Calculated properties

GGA-PBEsol predicts that YScInN3 (space group P3m1) (-3% uniaxial strain along [0001], other dimensions held) has a total (electronic + ionic) dielectric constant of 39.
GGA-PBE predicts that cotunnite hafnium oxide (+2% biaxial strain in the (010) plane, other dimensions held) has a total (electronic + ionic) dielectric constant of 38. In experiments on HfO2 (phase not stated), the static permittivity is 25 (gate dielectric).